According to PET-OMAD-S (machine-learned potential), Sc$_{3}$RuAg$_{2}$ (P4/mmm, #123) has a formation energy of -0.44 eV per atom.

At the PET-OMAD-S (machine-learned potential) level, Ru2SbAsS2 (P21) shows a formation energy of -0.51 eV per atom.

At the AM05 level, Ca$_{5}$Mg (P-6m2, #187) (remark: doubtful: it includes the strain energy of another functional's geometry) shows a formation energy of 0.04 eV per atom.

At the r²SCAN level, W$_{2}$Pt$_{4}$Ni$_{3}$ (C2/m, #12) shows a formation energy of -0.25 eV per atom.

At the MS-B86bl level, BaPd$_{4}$B (Pnma, #62) (remark: doubtful: it includes the strain energy of another functional's geometry) shows a formation energy of -0.49 eV per atom.

At the r²SCAN level, InNiO3 (R3c) shows a formation energy of -1.42 eV per atom.

According to r²SCAN, Ba$_{2}$Ti$_{13}$O$_{22}$ (Cmce, #64) has a formation energy of -3.24 eV per atom.

According to SevenNet-0 (machine-learned potential), Sr$_{4}$ZnIn (P4/mmm, #123) has a formation energy of -0.24 eV per atom.

According to r²SCAN, triclinic BiTaO$_{4}$ (remark: doubtful: it includes the strain energy of another functional's geometry) has a formation energy of -2.40 eV per atom.

At the WC level, La$_{3}$GaAl$_{4}$O$_{12}$ (Cm, #8) (remark: doubtful: it includes the strain energy of another functional's geometry) shows a formation energy of -3.15 eV per atom.

According to r²SCAN, CoCuIn$_{3}$ (P3m1, #156) has a formation energy of 0.00 eV per atom.

According to r²SCAN, WMo$_{2}$S$_{5}$Te (Cm, #8) (remark: doubtful: it includes the strain energy of another functional's geometry) has a formation energy of -0.82 eV per atom.

According to MS0, Ti3TaC3 (Cmcm) (remark: doubtful: it includes the strain energy of another functional's geometry) has a formation energy of -0.76 eV per atom.

At the vdW-DF-cx level, Sr$_{2}$Pt$_{2}$Sn (C2/c, #15) (remark: doubtful: it includes the strain energy of another functional's geometry) shows a formation energy of -0.88 eV per atom.

According to SevenNet-l3i5 (machine-learned potential), TaNb5Al7 (R3m) has a formation energy of -0.32 eV per atom.

At the GGA-PBEsol level, AlNbCN (P3m1, #156) shows a formation energy of -0.46 eV per atom.

At the GGA-PBEsol level, Zn$_{2}$Ge$_{2}$SbAs$_{3}$ (C2, #5) shows a formation energy of -0.07 eV per atom.

At the r2SCAN+D3(BJ) level, ZrTi2N4 (Cmcm) shows a formation energy of -1.80 eV per atom.

According to r2SCAN+D3(BJ)+SOC, Ru$_{9}$Ir$_{5}$ (P3m1, #156) has a formation energy of -0.01 eV per atom.

At the GGA-PBEsol level, InGa2AlN2P2 (P1) (remark: doubtful: it relaxed to a cell whose proportions differ from the given one's by over 8%) shows a formation energy of -0.28 eV per atom.

According to PET-OMat-S (machine-learned potential), Y$_{2}$CoGa$_{2}$ (C2/m, #12) has a formation energy of -0.55 eV per atom.

According to PET-OMat-S (machine-learned potential), Ti$_{4}$Ru$_{3}$ (R-3, #148) has a formation energy of -0.63 eV per atom.

According to vdW-DF2, VMo$_{2}$ (Cmcm, #63) has a formation energy of -0.11 eV per atom.

According to BLYP, Pt3ZnSb2 (Cmcm) (remark: doubtful: it includes the strain energy of another functional's geometry) has a formation energy of -0.37 eV per atom.